First-principles data

Cs₅AuBr₄(100) surface in I4/mmm, No. 139, 10.2 Å film by HSE12 → valence band maximum below the vacuum level 4.69 eV
InAlPSb(112̄0) surface in P3m1, No. 156, 6.4 Å film by HSE06@PBE → valence band maximum below the vacuum level 5.51 eV
LuCuO₃(100) surface in Pnma, No. 62, 9.1 Å film by HSE06 → valence band maximum below the vacuum level 6.96 eV
Ga₂Al₂AsSb₃(010) surface in Cm, No. 8, 10.7 Å film by r2SCAN → valence band maximum below the vacuum level 4.99 eV
monoclinic ScOF(010) surface, 7.7 Å film by r2SCAN → valence band maximum below the vacuum level 3.98 eV
LiGaO2 in I-42d, (110) surface, 4.7 Å film by HSE06 → valence band maximum below the vacuum level 6.90 eV
Hf₃Zr₂S₉Te in Cm, No. 8, nanosheet, 1 layer by rev-vdW-DF2 (remark: doubtful) → valence band maximum below the vacuum level 5.53 eV
TiS₃ in Cmcm, No. 63, nanosheet, 3 layers by HSE06+D3 → valence band maximum below the vacuum level 5.72 eV
Cd₂ZnWO₆(010) surface in P2₁/c, No. 14, 11.0 Å film by HSE12 → valence band maximum below the vacuum level 7.96 eV
TlI-type TlBr, nanosheet, 1 layer by TM → valence band maximum below the vacuum level 5.29 eV
Pb₂SSe(101) surface in I4₁/amd, No. 141, 10.7 Å film by r²SCAN+rVV10 → valence band maximum below the vacuum level 4.66 eV
CaSbO4 in P-1, (100) surface, 15.4 Å film by HSEsol → valence band maximum below the vacuum level 7.81 eV
NaIBr₂(112̄0) surface in P6₃/mmc, No. 194, 4.6 Å film by PBEsol → valence band maximum below the vacuum level 6.45 eV
KBH4 in P42/nmc, (001) surface, 16.3 Å film by MS2 → valence band maximum below the vacuum level 7.01 eV
BaAgP(112̄0) surface in P6₃/mmc, No. 194, 4.4 Å film by HSE06 → valence band maximum below the vacuum level 3.28 eV
Pb₂SeTe(100) surface in P4/nmm, No. 129, 8.9 Å film by LDA → valence band maximum below the vacuum level 4.67 eV
monoclinic ZnAs₂(001) surface, 11.7 Å film by PBEsol → valence band maximum below the vacuum level 5.07 eV
Ba₄As₂O(100) surface in I4mm, No. 107, 12.6 Å film by HSE06 → valence band maximum below the vacuum level 2.38 eV
K₂Pb₂Ge₂O₇(101̄0) surface in P3̄, No. 147, 10.0 Å film by r²SCAN+rVV10 → valence band maximum below the vacuum level 5.05 eV
SnS(001) surface in P4/nmm, No. 129, 5.7 Å film by HSE06 → valence band maximum below the vacuum level 4.72 eV; vs measured: SnS (Pnma): ionisation energy 4.71 eV (single crystal, 300 K, XPS)
InGaSe₃ in P2₁/m, No. 11, nanosheet, 3 layers by HSE06+D3(BJ) (remark: doubtful) → valence band maximum below the vacuum level 6.08 eV
Cs₂K₂OsO₄(010) surface in C2/m, No. 12, 6.4 Å film by PBEsol → valence band maximum below the vacuum level 1.35 eV
In4GaP4Sb in Imm2, (100) surface, 4.2 Å film by HSE06 → valence band maximum below the vacuum level 4.94 eV
Pb₃CdSSe₃(010) surface in Cm, No. 8, 8.4 Å film by HLE16 → valence band maximum below the vacuum level 5.90 eV
AgSbS₂(010) surface in P2/c, No. 13, 11.4 Å film by PBEsol → valence band maximum below the vacuum level 4.32 eV
MgZnSe2 in Pna21, (110) surface, 10.7 Å film by HSE06 → valence band maximum below the vacuum level 6.26 eV
InGaAl₃Sb₅(010) surface in Cm, No. 8, 8.8 Å film by HSE03 → valence band maximum below the vacuum level 5.06 eV
RhPoBr, nanosheet by HSE06 → valence band maximum below the vacuum level 5.90 eV
Mg₂Al₂Se₃Te₂ in P3̄m1, No. 164, nanosheet, 2 layers by PBEsol+D3(BJ) → valence band maximum below the vacuum level 5.05 eV
alpha-TiCl₃ in R3̄, No. 148, nanosheet, 1 layer by r²SCAN+rVV10 → valence band maximum below the vacuum level 5.67 eV
CoAs₂O₆(112̄0) surface in P3̄1m, No. 162, 4.8 Å film by HISS (remark: not the ground state) → valence band maximum below the vacuum level 9.49 eV
MgCd2Te3 in Cc, (010) surface, 6.9 Å film by HSE06 → valence band maximum below the vacuum level 5.85 eV